First-principles data

According to EV93, Au2ZnCl4 [I-42m] has a m_e* of 0.34 m₀.